Computed values

[PBEsol+SOC] DyRuAsO in P4/nmm: net magnetic moment μ = 1.20 μB/atom
[MACE-MPA-0 (machine-learned potential)] ordered PtS0.5Se1.5 in P3m1, V_S⁰, 24-atom host supercell, chemical potentials taken from the elemental phases (remark: doubtful: it includes the strain energy of another functional's geometry): formation enthalpy = 1.32 eV
[r²SCAN] Hf6N8NbZr in Cm, V_N⁰ (site 7 of 8), calculated in a cell of 48 atoms (remark: doubtful: the cells may differ in a second way, such as a distortion that only some of them made, so their differences needn't come from the stated change): density of electronic states g(E) within roughly 0.4 eV on either side of the Fermi level = 0.304 states/eV per atom
[GGA-PBEsol] L21 AlCo2Nb, V_Nb⁰, calculated in a cell of 32 atoms: density of electronic states g(E) within roughly 0.4 eV on either side of the Fermi level = 0.611 states/eV per atom, total magnetization of the cell = 10.96 Bohr magnetons, maximum spin magnetic moment on a single atom = 0.824 Bohr magnetons
[GGA-PBEsol] NiPd4, (001)-oriented film, film thickness ~9 Å, {100}-oriented with respect to the parent cubic axes: density of electronic states g(E) within roughly 0.2 eV on either side of the Fermi level = 1.588 states/eV per atom, spin polarization ratio near the Fermi energy = -39.32 %, maximum spin magnetic moment on a single atom = 0.945 Bohr magnetons
[r²SCAN] AsBaSb in P21/m: mean atomic volume = 33.0 A^3/atom
[r²SCAN] monoclinic gallium(III) selenide, In_Ga (site 2 of 2), 1 in every 12 substituted: ΔE_sub = 0.10 eV
[HSE] CsSbCl6 in R-3: computed largest E_g near the Fermi energy = 3.375 eV, computed energy gap between occupied and unoccupied states = 3.355 eV